Calculated properties

According to DFT (r2SCAN), YCsGeS<sub>4</sub> [P2<sub>1</sub>/m, monoclinic] has a r2SCAN gap without SOC of 2.55 eV.
At the DFT (r2SCAN) level, CuAlTeS [I212121] shows a r2SCAN gap without SOC of 1.18 eV.
At the DFT (r2SCAN) level, YHIBr [R3m] shows a r2SCAN gap without SOC of 3.52 eV.
At the DFT (r2SCAN) level, yttrium molybdate (Y<sub>2</sub>Mo<sub>3</sub>O<sub>12</sub>) [C2/c, monoclinic] shows a r2SCAN gap without SOC of 3.58 eV. In the lab, Y2Mo3O12 (phase not stated) shows an optical gap of 4.1 eV (undoped, sol-gel sample, absorbs water, optical absorption).
At the DFT (r2SCAN) level, CuAgBa<sub>2</sub>S<sub>2</sub>F<sub>2</sub> [P-4m2, tetragonal] shows a r2SCAN gap without SOC of 1.92 eV.
At the DFT (r2SCAN) level, HfSnBr6 [P-31c] shows a r2SCAN gap without SOC of 2.84 eV.
According to DFT (r2SCAN), K<sub>5</sub>H<sub>4</sub>Br [R-3m, rhombohedral] has a r2SCAN gap without SOC of 4.02 eV.
At the DFT (r2SCAN) level, Pb<sub>2</sub>Ba<sub>3</sub>Cl<sub>10</sub> [R-3m, rhombohedral] shows a r2SCAN gap without SOC of 4.37 eV.
At the DFT (r2SCAN) level, BaLi<sub>2</sub>Br<sub>4</sub> [I-42d, tetragonal] shows a r2SCAN gap without SOC of 5.29 eV.
At the DFT (r2SCAN) level, BeSiSb<sub>2</sub> [I-42d, tetragonal] shows a r2SCAN gap without SOC of 0.61 eV.
At the DFT (r2SCAN) level, C<sub>16</sub>H<sub>13</sub>BrN<sub>2</sub>O<sub>3</sub> [Cc, monoclinic] shows a r2SCAN gap without SOC of 2.53 eV.
According to DFT (r2SCAN), PdCsPS<sub>4</sub> [I4/mcm, tetragonal] has a r2SCAN gap without SOC of 1.72 eV.